Calculated properties

orthorhombic ordered Na2MgSe0.5S1.5 [Fmm2, No. 42], uniaxial [010] strain of +4.5%, laterally clamped
functional: PBEsol
average distance from each atom to its closest neighbor: 2.657 Å
smallest first-neighbour distance of magnesium: 2.554 Å
longest Mg bond length in the first coordination shell: 2.709 Å